HSE predicts that the (11-20) surface of Ga4NP2As in P3m1 (9.3 Å film) (remark: doubtful: the cells may differ in a second way, such as a distortion that only some of them made, so their differences needn't come from the stated change) has an ionization potential of 5.42 eV. r²SCAN predicts that the MgRuO4(0 0 1) surface in P2/c (film thickness 5.0 Å) has an ionization potential of 5.84 eV. HISS predicts that a two-dimensional (2D) nanosheet of HfTiSe3Te in Pm (1 layer thick) (remark: doubtful) has an ionization potential of 5.33 eV. HISS+SOC predicts that the ordered AlAs0.6Sb0.4(11-20) surface in R3m (film thickness 4.1 Å) has an ionization potential of 6.12 eV.